Simulation summary

According to r2SCAN, NiAs-type ScTe (-1.5% uniaxial strain along [11-20]) (remark: without LO-TO splitting) has a highest zone-center phonon of 215 cm⁻¹.